When Ru (0001) deposited on Y2SiO5 (−111) is calculated with r2SCAN+rVV10 (remark: this method failed a lab check: a work of adhesion's change between two substrates), the ideal work of separation (W_sep) is 1.30 J/m^2, the adhesion energy W_ad (capped at twice the metal's surface energy) is 1.30 J/m^2 and the Young contact angle θ_Y is 127 °.